Compound & Symmetry & Case & Theory & Remark & Average bond length at the dopant site (6 nearest neighbors) [Å] \\
\hline
cubic perovskite SrFeO3 & Pm-3m & Co substituting for Fe, 1 in 8 & r2SCAN & doubtful: the run may have ended in a false, metastable or unconverged electronic or spin state & 1.925 \\